Simulation summary

1. amorphous In-Ga-Zn oxide (In:Ga:Zn = 3:1:2), In atom (bonded to 6 O; 3.42 Å from the defect) at an O vacancy holding one H (charge +1; as H on metal; the missing O was bonded to 3 In and 1 Zn; nearest metals Zn at 1.8 Å, In at 2.1 Å, In at 2.5 Å, In at 2.6 Å and Zn at 3.6 Å): r2SCAN (remark: not checked against measurements; a learned potential made the glass; without the cell's charged background, about 0.2 eV higher per unit of positive charge; with the core hole its sign may differ) In 1s binding energy shift in the initial-state approximation, relative to the In mean in the pristine film 0.00 eV, initial-state indium 1s core-electron binding energy minus that of the same atom without the defect -0.08 eV
2. InGaZnO4 in the amorphous phase, O atom (bonded to 1 In, 1 Ga and 1 Zn; 3.11 Å from the defect) at an O vacancy holding one H (charge +1; as H on metal; the missing O was bonded to 1 In and 2 Zn; nearest metals Zn at 2.0 Å, In at 2.1 Å, Zn at 2.3 Å, Ga at 2.8 Å and Ga at 3.0 Å): HSE06 on r²SCAN geometries (remark: such values missed their lab check; a learned potential made the glass) ¹⁷O quadrupole coupling C_Q (eQV_zz/h) 5.46 MHz
3. polar orthorhombic HfO2 (space group 29) with a cation-site Ce fraction of 6.25%, Hf30Ce2O64 SQS (one configuration), (111) film, in-plane strain +2% biaxial, single domain, long axis labelled 1, polarization axis labelled 3 with its sense taken from the fluorite parent: r²SCAN+rVV10 (remark: not checked against measurements) second-order elastic constant C11 312 GPa, second-order elastic constant C22 387 GPa, second-order elastic constant C33 381 GPa, second-order elastic constant C23 119 GPa, second-order elastic constant C13 84 GPa, second-order elastic constant C12 115 GPa
4. beta-Ga2O3 (space group C2/m, monoclinic), (F(O) + Vac(Ga)) complex, charge -2, on the Ga site with 4 O at 1.84 to 1.87 Å, the Ga site with 4 O at 1.84 to 1.87 Å, the Ga site with 4 O at 1.84 to 1.87 Å and the O site with 3 Ga at 1.84 to 1.94 Å, atom: O with 3 Ga at 1.89 to 1.94 Å, 2.0 Å from the defect: HSE06 ΔSCF on r²SCAN geometries (remark: such values missed their lab check) O 1s binding energy shift with respect to the corresponding site in the pristine bulk -1.86 eV, O 1s core-level binding energy shift relative to the average over O sites in the perfect crystal -1.76 eV
5. gaseous AlMe(OSiMe3)⁻, singlet, anion of: methyl(trimethylsiloxo)aluminium: ωB97X-D3(BJ) Al–C distance (center to ligand) 2.056 Å, Al–O separation 1.795 Å, C–Al–O valence angle 100 °
6. Ce-substituted Hf0.5Zr0.5O2 with the tetragonal P42/nmc structure and an Ce cation fraction of 6.25%, no applied stress, one SQS realization with cell contents Hf15Zr15Ce2O64: r²SCAN+rVV10 shortest edge length of the pseudo-cubic unit cell 5.085 Å, intermediate pseudocubic lattice constant 5.090 Å, long-axis lattice parameter of the pseudocubic cell 5.205 Å
7. Mo atom inserted into amorphous TiO2, averaged over cells with only the lowest-energy site of each counted: DD-PBE0 on r²SCAN geometries (remark: not checked against measurements; a learned potential made the glass) (+6/+5) transition level above the valence band 2.73 eV
8. isolated Rh adatom at an Ge-alloyed B-type step edge on Rh(111) (Ge in alternate edge sites): transition-state theory on RPBE with PBEsol's prefactor (remark: the same calculation in r2SCAN+rVV10 missed its lab check on barriers; the adatom is metastable, as it's lower once it enters or rearranges the surface; the added element's arrangement is assumed; the prefactor is assumed, and may be tenfold off) exchange rate per path for step descent at 25 °C 8e+10 s⁻¹
9. SiO2, recoiling Si atom, α-quartz structure, bonded to 4 O, 180-atom cell at 0 K, kicked about 3° off the line of one of its bonds, away from that neighbour, 66° from pointing at a bonded neighbour, 68° from the c axis, on a line that passes 1.4 Å from the Si atom 4.7 Å ahead: r²SCAN molecular dynamics (remark: this method missed its lab check in oxides) displacement threshold energy E_d for creating a stable defect of any kind 37.4 eV, minimum recoil energy to create a vacancy–interstitial pair of either the recoiling atom or another atom 37.4 eV
10. HfO2 (space group P21/c, monoclinic), baddeleyite phase, a < b < c, β = 100°, uniaxial compression along [010], all other stress components relaxed: r2SCAN (remark: past the first instability in r2SCAN) min. Hf-O distance at max. stress (neighbors defined at zero strain) 2 Å, largest separation of initially neighbouring hafnium and oxygen atoms at the highest stress reached 2.40 Å, shortest O–O bond length at peak stress among bonds present in the unstrained crystal 2.43 Å, length of the longest original O–O bond at the stress maximum 2.64 Å
11. gaseous SiHI2, name: diiodosilyl radical: B2GP-PLYP-D3(BJ)//ωB97X-D3(BJ) (remark: not checked against measurements) ionisation energy (vertical) 8.09 eV, EA_v 1.79 eV, AEA 2.69 eV, vertical detachment energy of the anion 3.21 eV
12. silicon–hydrogen bond cleavage in SiH3-H by HF under aqueous conditions, 3 added explicit waters, c(etchant) = 1 mol/L, along the associative path: DLPNO-CCSD(T)/CBS//B3LYP-D4 plus ωB97M-V/SMD solvation (remark: this method missed its lab check) activation free energy at 25 °C (largest rise from the reactants or any earlier minimum) 97.0 kJ mol⁻¹, log10 of the reaction rate per bond in 1/s from the Eyring equation at 25 °C with 1 M etchant -4.2